First-principles data

With r2SCAN+rVV10, we obtain for Fe substituting for Ta in TaMoS2Se2 (space group P-6m2) (1 in 4) (remark: doubtful: it includes the strain energy of another functional's geometry) an energy of substitution of 2.53 eV.

With PBEsol, we obtain for a neutral Cr-on-Te antisite (site 2 of 4) in a sheet of VCr2SeSTe4 (27-atom cell) (remark: not the ground state; doubtful) a thickness d from the bottommost to the topmost atom of 3.895 angstrom, a mean outward NN displacement Δr around the defect of 0.065 angstrom and a largest displacement of a host atom of 0.198 angstrom.